First-principles data

With rev-vdW-DF2, we obtain for Sb in place of one Si atom 2.1 Å below the Ru/Si-terminated CsCl-type RuSi(110) surface (remark: this method missed its lab check on pure metals) a substitution energy of Sb for Si (Sb referenced to gas-phase SbH$_{3}$ minus 3/2 H$_{2}$, Si to solid Si) of 0.94 eV and an E$_{seg}$ (vs. equivalent site 4.2 Å deep, negative when this site is preferred) of -0.08 eV.

With LDA, we obtain for Ge-substituted HfO$_{2}$ with the tetragonal P42/nmc structure and an Ge cation fraction of 25% (fully relaxed, single Hf$_{24}$Ge$_{8}$O$_{64}$ SQS) (remark: not checked against measurements; the tetragonal cell is distorted, and is tetragonal only on average) a minimum pseudocubic lattice parameter of 4.904 Å, a median of the three pseudocubic lattice parameters of 4.960 Å and a pseudocubic long-axis length of 5.195 Å.

Calculations on an isolated neutral Cu–Cd atom pair (energy: CM frame, scattering: classical, potential: repulsive part, state: lowest found) with scalar-relativistic Hartree-Fock (remark: not checked against measurements) yield a MTCS at 100 eV of 4.41 Å², a MTCS at 300 eV of 2.75 Å², a MTCS at 1000 eV of 1.47 Å² and a MTCS at 3000 eV of 0.796 Å².

Calculations on Cu substituting for Si at the Σ7 (321)[-111] symmetric tilt grain boundary in diamond-cubic Si (substituting for Si 1.0 Å from the boundary plane, charge 0, one solute atom per 1.66 nm²) with r2SCAN (remark: not checked against measurements) yield an E$_{seg}$ relative to a substitutional site in bulk Si (negative if bound) of -0.89 eV.

Calculations on Sb on Al's site in GaAl7N8 (Cm) (an ordered alloy, on the 4b site with 4 N neighbours at a mean 1.89 Å) with DD-RSH-CAM yield a charge-state transition level (-2/0) referenced to the VBM of 5.32 eV and a charge-state transition level (-2/0) under the CBM of 0.67 eV.

With rev-vdW-DF2 on r2SCAN+rVV10 geometries, we obtain for free-standing monolayer 1T-PtSe$_{2}$ with one Pt vacancy and one adsorbed Cu atom (remark: the same calculation in r2SCAN+rVV10 missed its lab check; may not be converged) an E$_{TS}$ − E$_{free}$ atom for penetration through the sheet of -1.97 eV and an energy of the penetration transition state referenced to the adatom on the pristine sheet of -0.24 eV.

With harmonic transition-state theory on rev-vdW-DF2, we obtain for the conversion of adsorbed Hf(NH$_{2}$)I$_{4}$ to adsorbed Hf(HI)(NH)I$_{3}$ on the Hf/N-terminated HfN(100) surface (remark: this method missed its lab check on barriers; the program warned about an electronic state) a log10 of the forward rate coefficient in s⁻¹ at 200 °C of -1.1, a log10 of the forward rate coefficient in s⁻¹ at 300 °C of 1.6, a log10 of the forward rate coefficient in s⁻¹ at 400 °C of 3.5 and a decadic logarithm of the backward rate coefficient in s⁻¹ at 300 °C of 11.7.

Calculations on the reaction Ni(iPr-amd)2* + H* → Ni(iPr-amd)* + HiPr-amd* on Al/Ni-terminated NiAl(110) (HiPr-amd: N,N'-diisopropylacetamidine, iPr-amd: N,N'-diisopropylacetamidinate) with r2SCAN+rVV10//rev-vdW-DF2 (remark: the same calculation in rev-vdW-DF2 missed its lab check; the saddle is only one stage's, and another may be higher; DFT didn't follow the whole path) yield an E$_{a}$ relative to separately adsorbed reactants of 0.64 eV.

Calculations on the gas-phase dissociative ionization e⁻ + AlBr3(SMe2) → AlBr3⁺ + Me2S + 2 e⁻ with ωB97M-V//ωB97X-D3(BJ) (remark: not checked against measurements) yield a thermodynamic energy threshold E$_{thr}$ at 0 K of 11.68 eV.

With ωB97M-V//ωB97X-D3(BJ), we obtain for the gas-phase dissociative ionization e⁻ + AlMe2(AsH3) → AlMe2⁺ + AsH3 + 2 e⁻ (remark: not checked against measurements) a thermodynamic energy threshold E$_{thr}$ at 0 K of 6.22 eV.

Calculations on the gas-phase reaction Ti(NMe2)(OMe)3 → TiH(OMe)3 + MeN=CH2 with transition-state theory on PBE0-D3(BJ) (remark: not checked against measurements; the saddle lies below the separated products) yield a log10 of the HPL rate constant k∞ in s⁻¹ at 200 °C of -9.3, a log10 of the HPL rate constant k∞ in s⁻¹ at 300 °C of -5.4 and a log10 of the HPL rate constant k∞ in s⁻¹ at 400 °C of -2.6.

With PBEsol ΔSCF on r2SCAN+rVV10 geometries, we obtain for a Cl atom (in C3H7ClSi; bonded to Si, and to Co of the surface) of reacted Si(nPr)Cl3 (split into C3H7ClSi (on Co) and 2 × Cl (on Co)) on bare Co(0001) (coverage 1.19 per nm²) (remark: its lab check passed, but had no case like this; other products may be lower) a Cl 2p3/2 core-electron binding energy (CEBE) from E$_{F}$ on a scale anchored to one measured line of 198.79 eV.